1. C1 O2 [R32, #155]: DFT (PBE) lowest zone-center optical phonon frequency (negative if imaginary) -229.2 1/cm, direction-averaged optical dielectric constant 2.860, directionally averaged long-wavelength refractive index 1.691, refractive index difference n_e − n_o 0.070 [measured: C1 O2 (cubic): refractive index 1.4 (at 589 nm, solid C1 O2)]
2. Pb1 Sn1 [R-3m, #166], under biaxial strain of +3% in the (10-10) plane: MACE-MPA-0 (machine-learned potential) lowest zone-center optical phonon frequency (negative if imaginary) 28.44 1/cm
3. ordered Ge0.375Si0.625 [Amm2, #38], +4.5% biaxial strain in (001), no Poisson relaxation: Tersoff (force field) lowest zone-center optical phonon frequency (negative if imaginary) 122.2 1/cm
4. ordered ZnS0.5Te0.5 [P-4m2, #115], -3% biaxial strain in (001), no Poisson relaxation: DFT (PBE) lowest zone-center optical phonon frequency (negative if imaginary) 65.94 1/cm
5. N5 Nb3 Zr2 [R-3m, #166]: PET-OMAD-S (machine-learned potential) lowest zone-center optical phonon frequency (negative if imaginary) 103.6 1/cm
6. CsCl-type TiRu, under biaxial strain of +1.2% in the (111) plane: DFT (PBE) lowest zone-center optical phonon frequency (negative if imaginary) 208.4 1/cm
7. hcp Au [P63/mmc]: RPBE lowest zone-center optical phonon frequency (negative if imaginary) 32.30 1/cm
8. C3 Hf1 Ta2 [P-3m1, #164]: MACE-MPA-0 (machine-learned potential) lowest zone-center optical phonon frequency (negative if imaginary) 100.7 1/cm
9. CdZnTe2 [P-4m2], -1% uniaxial strain along [100]: bond-order (force field) lowest zone-center optical phonon frequency (negative if imaginary) 88.70 1/cm
10. ordered Ga0.5Al0.5N [P3m1, #156], under biaxial strain of -2% in the (0001) plane: PET-OMat-S (machine-learned potential) lowest zone-center optical phonon frequency (negative if imaginary) 179.5 1/cm
11. C4 Mo1 Si3 [Cm, #8]: MACE-MPA-0 (machine-learned potential) lowest zone-center optical phonon frequency (negative if imaginary) 107.8 1/cm
12. Ir1 Si1 V1 [P-62m, #189]: PET-OMat-S (machine-learned potential) lowest zone-center optical phonon frequency (negative if imaginary) 86.72 1/cm
13. delafossite CuInO2, under biaxial strain of +0.5% in the (10-10) plane: PET-OMat-S (machine-learned potential) lowest zone-center optical phonon frequency (negative if imaginary) 123.2 1/cm
14. Pt1 Y2 Zn1 [P4/mmm, #123], +1% biaxial strain in (001), no Poisson relaxation: DFT (PBE) lowest zone-center optical phonon frequency (negative if imaginary) 76.87 1/cm
15. 1T-PtSe2 [P-3m1, #164], at 1.5 GPa: PBE+D3(BJ) lowest zone-center optical phonon frequency (negative if imaginary) 160.5 1/cm
16. Ga1 Se1, isolated sheet: PBE+D4 lowest zone-center optical phonon frequency (negative if imaginary) 54.49 1/cm
17. H3 Li2 Na1 [P-3m1, #164], -1% strain applied along the [11-20] axis: DFT (PBEsol) lowest zone-center optical phonon frequency (negative if imaginary) 160.3 1/cm, direction-averaged optical dielectric constant 3.924
18. Ga4Al2P5Sb [Pm]: DFT (PBEsol) lowest zone-center optical phonon frequency (negative if imaginary) 48.82 1/cm
19. Hf2 S2 Se4 Zr1, isolated sheet, uniaxial ΔL/L_0 = +2.25% along the in-plane direction orthogonal to a shortest lattice vector: r2SCAN meta-GGA lowest zone-center optical phonon frequency (negative if imaginary) 53.30 1/cm
20. Al3As2Sb [I-4m2], +2% biaxial strain in the (001) plane: DFT (PBE) lowest zone-center optical phonon frequency (negative if imaginary) 73.39 1/cm
21. Ag1 Co1 Cu2 [C2/m, #12]: EAM (force field) lowest zone-center optical phonon frequency (negative if imaginary) 86.52 1/cm
22. Cd1 Mg2 O4 Zn1 [P4/mmm, #123], at 3 GPa: DFT (PBEsol) lowest zone-center optical phonon frequency (negative if imaginary) 111.5 1/cm
23. Se1 Si1 Zn3 [P3m1, #156]: MACE-MPA-0 (machine-learned potential) lowest zone-center optical phonon frequency (negative if imaginary) 19.16 1/cm
24. orthorhombic RuB2, +2% strain along the [001] axis, no transverse cell relaxation: DFT (PBEsol) lowest zone-center optical phonon frequency (negative if imaginary) 136.1 1/cm
25. Al1 As2 In2 Sb1 [P3m1, #156], at 2 GPa: DFT (PBEsol) lowest zone-center optical phonon frequency (negative if imaginary) 30.63 1/cm
26. Ba1 Cs2 Si4 [Ima2, #46]: PET-OMat-S (machine-learned potential) lowest zone-center optical phonon frequency (negative if imaginary) -33.91 1/cm
27. 3C-SiC [F-43m], +2% biaxial strain in the (111) plane: DFT (PBEsol) lowest zone-center optical phonon frequency (negative if imaginary) 745.3 1/cm, direction-averaged optical dielectric constant 7.183, directionally averaged long-wavelength refractive index 2.680, refractive index difference n_e − n_o -0.037 [measured: unstrained SiC (3C, F-43m): electronic permittivity 6.52 (300 K); unstrained SiC (cubic, F-43m): refractive index 2.65 (at 589 nm); unstrained SiC (phase not stated): size of the birefringence 0.043 (visible)]
28. ordered Hf0.25Zr0.75O2 [Pmm2, #25]: DFT (PBE) lowest zone-center optical phonon frequency (negative if imaginary) 57.13 1/cm
29. B2 VRu [Pm-3m], -1% biaxial strain in the (001) plane: DFT-LDA (remark: doubtful) lowest zone-center optical phonon frequency (negative if imaginary) 80.88 1/cm
30. Ge1 Sb1 Sc1 Te4 [I-4m2, #119]: PET-OMAD-S (machine-learned potential) lowest zone-center optical phonon frequency (negative if imaginary) -61.42 1/cm
31. Al5 Co1 [R-3c, #167]: DFT (PBEsol) lowest zone-center optical phonon frequency (negative if imaginary) -90.52 1/cm
32. ordered Mg0.4Zn0.6O [R3m, #160]: SevenNet-0 (machine-learned potential) lowest zone-center optical phonon frequency (negative if imaginary) 60.32 1/cm